DFT (LDA) run on FeSr2I6 (Fm-3m, #225), at 2 GPa finished: volume per atom = 30.0 Å³ per atom
MACE-MPA-0 (machine-learned potential) run on Ti2ZrHfS8 (Pmm2, #25) (remark: without LO-TO splitting) finished: ω_max(Γ) = 307 cm^-1
DFT (LDA) run on Pt2S2SeTe (P3m1) finished: heat of formation = 0.00 eV per atom
PET-OMat-S (machine-learned potential) run on chalcopyrite BeGeP2, +3% uniaxial strain along [001] finished: E(ε) − E(0) = 6.142 meV atom⁻¹, longitudinal stress in uniaxial tension (+) or compression (−) = 3.735 GPa